transition-state theory on r2SCAN+rVV10 run on clean Cu(111), reaction [C4H10O3P]* + HfCp(NMe2)3 → NMe2* + [C4H10O3P]Hf(C5H5)(NMe2)2* (HfCp(NMe2)3 = (cyclopentadienyl)tris(dimethylamido)hafnium) at a full inhibitor layer of butylphosphonic acid (bound by BuPO3H2 → PC4H10O3* + ½ H2; 5.4 per nm²), 10 Pa gas pressure, 1.48 nm² cell (remark: not checked against measurements; a higher saddle may lie on the way; a product has no bond to the surface, and might desorb; a surface atom is drawn up, over an unknown barrier; an inhibitor lifts off the surface, over an unknown barrier; from a constrained structure, not a true saddle; the true top may be higher; with estimated vibrations) finished: base-10 logarithm of the reverse rate coefficient in s⁻¹ at 250 °C = 11.8
transition-state theory on r2SCAN+rVV10 run on amorphous Si3N4 with 4.3 NH2 and 4.3 NH per nm², bis(ethylcyclopentadienyl)ruthenium adsorbed on a full inhibitor layer of acetylacetone (enol) (bound by Hacac + NH2* → C5H7O2* + NH3; 3.4 per nm²), less one molecule per cell,, 1.16 nm² cell, gas at 10 Pa (remark: not checked against measurements; one patch of a glass that a learned potential made; the slab has a lower form; with estimated vibrations) finished: log₁₀ of the equilibrium fractional surface coverage of the undissociated molecule at 250 °C, reactions excluded = -7.1
r2SCAN + Landauer transport run on asymmetric 48.2° grain boundary (5 -7 1)/(-1 -1 1) (Σ15) in L12 Al3Lu (remark: this method missed its lab check on pure metals' clean boundaries; a form of nearly equal energy has another resistance) finished: specific resistance (resistance × area) = 1.99 fΩ m², R̄ (incident from (5 7̄ 1) grain) = 53.5 %, R̄ (incident from (1̄ 1̄ 1) grain) = 51.5 %, specific Landauer conductance (per unit area) = 0.2632 ×10¹⁵ S/m²
RPBE//rev-vdW-DF2 run on IrI₂/IrSi(011), Si-terminated, axes b < a < c (remark: the same calculation in rev-vdW-DF2 missed its lab check) finished: formation energy, ΔE_form, using solid Ir, HI gas and H₂ gas as references = -1.43 eV
HSE06-D3(BJ)//r2SCAN+rVV10 run on clean Si(001)-2×1, reaction SiH4(g) → SiH3* + H* (dissociative adsorption; SiH3 goes to the C atom and H to the Si atom) at the two atoms of one dimer (bare Si and bare C), 2.36 nm² cell (remark: not checked against measurements) finished: E_ads of the unreacted molecule (negative = bound) = -0.43 eV, reaction energy relative to the separated reactants = -2.41 eV
a mean-field microkinetic model on RPBE//rev-vdW-DF2 (worse than guessing on published processes) run on thermal atomic layer deposition of Mo on Mo(110) from MoF₆ and SiH₄, with MoF₆ dosed first, doses: 10 Pa for 2 s then 100 Pa for 10 s, with 5 s purges (remark: this model missed its lab check; some by-products' volatility is assumed; near this end, the cycles swing, perhaps falsely, and their mean is taken) finished: low-temperature edge of the ALD window for temperatures scanned from 50 to 400 °C = 75 °C
r²SCAN run on oxygen vacancy (V_O) in amorphous indium gallium zinc oxide with In:Ga:Zn = 2:1:1, 171-atom cell, configuration 3 (remark: a learned potential made the glass; not checked against measurements) finished: percolation threshold energy for long-range hopping above the most stable site, charge state +2 = 1.28 eV
r2SCAN+rVV10 run on initially pristine wurtzite ZnO(101̄0) with HCl adsorbed at 4.5 nm⁻², 1.34 nm² surface cell finished: initial-state mean Bader charge of the surface oxygen atoms that go on to bond 1 added H = -1.24 e, mean QTAIM (Bader) atomic charge of surface O in the modified surface, 1 added H attached = -1.26 e, pre-modification average O–Zn back-bond distance (bonds that remain unbroken) at surface O sites that bind 1 added H = 1.885 Å, mean bond distance from surface O carrying 1 added H to its back-bonded Zn neighbors, intact bonds, after modification = 2.031 Å